Q: What does HSE06 ΔSCF on r²SCAN geometries give for a Zn atom (neighbours O at 1.95, 1.96 and 2.03 Å; H at 1.60 Å; nearest metal Zn at 2.69 Å; 1.6 Å from the defect) at interstitial H (charge -1; as H on metal; nearest metals Zn at 1.6 Å, In at 1.8 Å, Zn at 2.4 Å, Zn at 2.9 Å and Zn at 3.1 Å) in non-crystalline In-Zn oxide of metal composition In:Zn = 1:2 (remark: not checked against measurements; a learned potential made the glass; usually not the lowest form at this charge; without the cell's charged background, about 0.2 eV higher per unit of positive charge)?
A: The zinc 2p core-level binding energy minus its mean value in the film without defects is 0.07 eV.

Q: What does r²SCAN ΔSCF give for a Zn atom (neighbours O at 1.89, 2.06 and 2.08 Å; H at 1.74 Å; nearest metal Zn at 2.94 Å; 1.74 Å from the defect) at an O vacancy holding two H (charge +2; as one H on metal and a hydroxyl; the missing O was bonded to 1 In and 2 Zn; nearest metals Zn at 1.7 Å, In at 2.1 Å, Zn at 2.5 Å, In at 3.4 Å and In at 3.5 Å) in amorphous In-Zn oxide (In:Zn = 2:1) (remark: not checked against measurements; a learned potential made the glass; without the cell's charged background, about 0.2 eV higher per unit of positive charge)?
A: The zinc 2p core-level binding energy minus its mean value in the film without defects is 0.82 eV.

Q: What does r²SCAN ΔSCF give for a Zn atom (neighbours O at 1.88, 1.89 and 1.93 Å; nearest metal Zn at 2.64 Å; 2.19 Å from the defect) at an O vacancy (charge +2; the missing O was bonded to 1 Ga and 2 Zn; nearest metals Zn at 2.2 Å, Zn at 2.3 Å, Ga at 2.7 Å, Ga at 3.1 Å and Zn at 3.3 Å) in amorphous Ga-Zn oxide (Ga:Zn = 1:5) (remark: not checked against measurements; a learned potential made the glass; includes a lasting rearrangement of the glass; without the cell's charged background, about 0.2 eV higher per unit of positive charge)?
A: The zinc 2p core-level binding energy minus its mean value in the film without defects is 0.90 eV.

Task: estimate the HSE06 ΔSCF on r²SCAN geometries result for a Zn atom (with a share of the trapped electrons; neighbours O at 1.93, 2.00 and 2.12 Å; nearest metal Ga at 2.56 Å; 1.77 Å from the defect) at an O vacancy (charge 0; the missing O was bonded to 1 Ga and 2 Zn; nearest metals Ga at 1.5 Å, Zn at 1.8 Å, Zn at 2.1 Å, Ga at 2.8 Å and Ga at 3.3 Å) in amorphous Ga-Zn oxide (Ga:Zn = 1:1) (remark: not checked against measurements; a learned potential made the glass).
Answer: zinc 2p core-level binding energy minus its mean value in the film without defects -0.17 eV

Q: What does HSE06 ΔSCF on r²SCAN geometries give for a Zn atom (neighbours O at 1.88, 1.89 and 1.89 Å; nearest metal Zn at 2.74 Å; 2.58 Å from the defect) at an O vacancy (charge +2; the missing O was bonded to 2 In and 2 Zn; nearest metals Zn at 2.0 Å, In at 2.4 Å, Zn at 2.6 Å, In at 2.9 Å and Zn at 3.3 Å) in non-crystalline In-Zn oxide of metal composition In:Zn = 1:5 (remark: not checked against measurements; a learned potential made the glass; without the cell's charged background, about 0.2 eV higher per unit of positive charge)?
A: The zinc 2p core-level binding energy minus its mean value in the film without defects is 0.74 eV.

Q: What does LAK ΔSCF on r²SCAN geometries give for a Zn atom (with a share of the trapped electrons; neighbours O at 2.01, 2.02 and 2.26 Å; nearest metal Zn at 2.84 Å; 1.58 Å from the defect) at an O vacancy with one H 2.3 Å away (charge -1; as H on metal; the missing O was bonded to 2 In and 2 Zn; the metals nearest to the vacant site are Zn at 1.6 Å, In at 1.8 Å, Zn at 1.9 Å, In at 2.3 Å and Ga at 3.4 Å) in amorphous InGaZnO4 (cooled at 270 K/ps) (remark: not checked against measurements; a learned potential made the glass; it may ionize in a larger cell; metals trap two of the electrons, and in HSE06 such forms are almost never as stable as charge +1; without the cell's charged background, about 0.2 eV higher per unit of positive charge)?
A: The zinc 2p core-level binding energy minus its mean value in the film without defects is 0.00 eV.

Q: What does LAK ΔSCF on r²SCAN geometries give for a Zn atom (with a share of the trapped electrons; neighbours O at 1.94, 2.08 and 2.15 Å; nearest metal Zn at 2.46 Å; 4.96 Å from the defect) at interstitial H (charge -1; as a hydroxyl; nearest metals Zn at 2.4 Å, Zn at 2.4 Å, Zn at 2.7 Å, Zn at 2.9 Å and Ga at 3.3 Å) in non-crystalline Ga-Zn oxide of metal composition Ga:Zn = 1:2 (remark: not checked against measurements; a learned potential made the glass; metals trap two of the electrons, and in HSE06 such forms are almost never as stable as charge +1; includes a lasting rearrangement of the glass; without the cell's charged background, about 0.2 eV higher per unit of positive charge)?
A: The zinc 2p core-level binding energy minus its mean value in the film without defects is 0.06 eV.

Task: estimate the HSE06 ΔSCF on r²SCAN geometries result for a Zn atom (neighbours O at 1.98, 2.02 and 2.04 Å; H at 1.67 Å; nearest metal Zn at 2.86 Å; 1.67 Å from the defect) at an O vacancy holding one H (charge -1; as H on metal; the missing O was bonded to 1 Ga and 3 Zn; nearest metals Zn at 1.5 Å, Ga at 1.7 Å, Zn at 2.0 Å, Zn at 2.3 Å and Ga at 3.4 Å) in amorphous 1:3:6 indium-gallium-zinc oxide (remark: not checked against measurements; a learned potential made the glass; metals trap two of the electrons, and in HSE06 such forms are almost never as stable as charge +1; without the cell's charged background, about 0.2 eV higher per unit of positive charge).
Answer: zinc 2p core-level binding energy minus its mean value in the film without defects 0.45 eV

Task: estimate the LAK ΔSCF on r²SCAN geometries result for a Zn atom (neighbours O at 1.92, 1.94 and 1.98 Å; H at 1.79 Å; nearest metal Ga at 2.89 Å; 1.79 Å from the defect) at an O vacancy holding one H (charge -1; as H on metal; the missing O was bonded to 1 In, 1 Ga and 1 Zn; nearest metals Ga at 1.5 Å, In at 1.8 Å, Zn at 2.3 Å, In at 3.4 Å and Ga at 3.6 Å) in amorphous 1:4:1 indium-gallium-zinc oxide (remark: not checked against measurements; a learned potential made the glass; metals trap two of the electrons, and in HSE06 such forms are almost never as stable as charge +1; without the cell's charged background, about 0.2 eV higher per unit of positive charge).
Answer: zinc 2p core-level binding energy minus its mean value in the film without defects -0.22 eV

Q: What does r²SCAN ΔSCF give for a Zn atom (with a share of the trapped electrons; neighbours O at 1.90 and 2.05 Å; nearest metal Zn at 2.45 Å; 1.75 Å from the defect) at an O vacancy (charge 0; the missing O was bonded to 1 In and 3 Zn; nearest metals Zn at 1.8 Å, Zn at 1.9 Å, In at 2.2 Å, Zn at 2.8 Å and Zn at 3.4 Å) in non-crystalline In-Zn oxide of metal composition In:Zn = 1:3 (remark: not checked against measurements; a learned potential made the glass)?
A: The zinc 2p core-level binding energy minus its mean value in the film without defects is 0.32 eV.

Q: What does r²SCAN ΔSCF on HSE06 geometries give for a Zn atom (bonded to 4 O at 1.97 to 2.03 Å; 1.9 Å from the defect's centre; 4.1 Å into the amorphous InGaZnO4 from the interface) at an O vacancy (charge +2; 3.9 Å into the amorphous InGaZnO4 from the interface) in a stack of bilayer of a-Al$_{2}$O$_{3}$ on top of a-InGaZnO$_{4}$ (remark: atoms' shifts narrowly missed their lab check; one small model of the interface; includes a wider rearrangement of the stack; an unsure alignment)?
A: The change in the same atom's Zn 2p binding energy on introducing the defect is 0.14 eV.

Q: What does LAK ΔSCF on r²SCAN geometries give for a Zn atom (neighbours O at 1.92, 1.93, 1.98 and 2.08 Å; nearest metal Ga at 2.84 Å) in amorphous 2:3:1 indium-gallium-zinc oxide (defect-free, quenched sample 6) (remark: not checked against measurements; a learned potential made the glass)?
A: The zinc 2p core-level binding energy minus its mean value in the film without defects is 0.19 eV.

Task: estimate the r²SCAN ΔSCF result for a Zn atom (neighbours O at 1.91, 1.98, 2.07, 2.07 and 2.19 Å; nearest metal Zn at 2.83 Å) in amorphous 1:1:4 indium-gallium-zinc oxide (defect-free, quenched sample 6) (remark: not checked against measurements; a learned potential made the glass).
Answer: zinc 2p core-level binding energy minus its mean value in the film without defects -0.55 eV

Q: What does r²SCAN ΔSCF give for a Zn atom (neighbours O at 1.93, 1.96, 2.02 and 2.07 Å; nearest metal Zn at 3.00 Å; 3.52 Å from the defect) at interstitial H (charge +1; as a hydroxyl; nearest metals Zn at 2.4 Å, Ga at 2.4 Å, In at 2.4 Å, In at 2.5 Å and Zn at 2.6 Å) in amorphous In-Ga-Zn oxide (In:Ga:Zn = 5:1:3) (remark: not checked against measurements; a learned potential made the glass; without the cell's charged background, about 0.2 eV higher per unit of positive charge)?
A: The zinc 2p core-level binding energy minus its mean value in the film without defects is 0.21 eV.

Q: What does LAK ΔSCF on r²SCAN geometries give for a Zn atom (neighbours O at 1.99, 2.00 and 2.06 Å; H at 1.62 Å; nearest metal In at 3.13 Å; 1.62 Å from the defect) at an O vacancy holding one H (charge +1; as H on metal; the missing O was bonded to 2 In and 1 Zn; nearest metals Zn at 1.9 Å, In at 2.2 Å, In at 2.6 Å, Zn at 2.7 Å and In at 3.3 Å) in non-crystalline In-Zn oxide of metal composition In:Zn = 5:1 (remark: not checked against measurements; a learned potential made the glass; includes a lasting rearrangement of the glass; without the cell's charged background, about 0.2 eV higher per unit of positive charge)?
A: The zinc 2p core-level binding energy minus its mean value in the film without defects is 0.37 eV.

Task: estimate the HSE06 ΔSCF result for a Zn atom (bonded to 5 O at 2.02 to 2.29 Å; 2.4 Å from the defect's centre; 0.6 Å into the amorphous In3GaZn2O8 from the interface) at an O vacancy with added H (charge +3; 1.1 Å into the amorphous In3GaZn2O8 from the interface) in a stack of bilayer of a-HfO$_{2}$ on top of a-In$_{3}$GaZn$_{2}$O$_{8}$ (remark: atoms' shifts narrowly missed their lab check; one small model of the interface; includes a wider rearrangement of the stack; atoms move off their sites; the passivant doesn't stay bonded at the defect).
Answer: change in the same atom's Zn 2p binding energy on introducing the defect 0.81 eV

Task: estimate the LAK ΔSCF on r²SCAN geometries result for the metal atom (of those within 4 Å) whose 1s level changes most at an O vacancy (charge +2) in amorphous Ga-Zn oxide (Ga:Zn = 2:1) (remark: not checked against measurements; a learned potential made the glass; without the cell's charged background, about 0.2 eV higher per unit of positive charge; some sites include a lasting rearrangement of the glass).
Answer: Zn 2p BE shift vs. the defect-free film's Zn mean (average of the 7 sites with 3 O as bonded neighbors) 0.64 eV and Zn 2p BE shift vs. the defect-free film's Zn mean (average of the 4 sites with 4 O as bonded neighbors) 0.41 eV

Task: estimate the LAK ΔSCF on r²SCAN geometries result for a Zn atom (neighbours O at 1.93, 2.02 and 2.05 Å; H at 1.59 Å; nearest metal In at 2.82 Å; 1.59 Å from the defect) at an O vacancy holding two H (charge 0; as two H on metals; the missing O was bonded to 1 Ga and 3 Zn; nearest metals Zn at 1.9 Å, Zn at 2.0 Å, Zn at 2.5 Å, Ga at 3.2 Å and Zn at 3.3 Å) in amorphous In-Ga-Zn oxide (In:Ga:Zn = 2:1:3) (remark: not checked against measurements; a learned potential made the glass).
Answer: zinc 2p core-level binding energy minus its mean value in the film without defects -0.09 eV

Q: What does HSE06 ΔSCF on r²SCAN geometries give for a Zn atom (neighbours O at 1.94, 1.98 and 2.03 Å; H at 1.74 Å; nearest metal Zn at 3.01 Å; 1.74 Å from the defect) at an O vacancy holding one H (charge +1; as H on metal; the missing O was bonded to 4 Zn; nearest metals Zn at 1.9 Å, Zn at 1.9 Å, Zn at 1.9 Å, Zn at 2.2 Å and Ga at 3.4 Å) in amorphous 5:1:6 indium-gallium-zinc oxide (remark: not checked against measurements; a learned potential made the glass; without the cell's charged background, about 0.2 eV higher per unit of positive charge)?
A: The zinc 2p core-level binding energy minus its mean value in the film without defects is 0.28 eV.

Task: estimate the r²SCAN ΔSCF result for interstitial H in zinc-blende ZnSe [F-43m] (charge +1, atom: Zn with 3 Se at 2.37 Å, 2.1 Å from the defect) (remark: such values missed their lab check, which had only other elements).
Answer: Zn 2p core-electron binding energy shift (ΔCEBE) relative to the pristine lattice 0.96 eV, initial-state contribution to the Zn 2p core-level shift relative to the perfect crystal 1.02 eV and screening contribution to the Zn 2p binding-energy shift with respect to the pristine crystal -0.06 eV